DFT-PBE gives GaInAsSb in P3m1 (+1.5% biaxial strain in the (0001) plane) a lattice constant a of 4.451 Å, a lattice constant c of 21.37 Å, a density of 5.180 g/cm³, a mean distance to the nearest neighbour of 2.647 Å, a shortest distance from Sb to its first shell of neighbours of 2.683 Å and a longest distance from Sb to its first shell of neighbours of 2.873 Å.
PET-OMat-S (machine-learned potential) predicts that zinc-blende SnC has a volume of 16.4 Å³ per atom.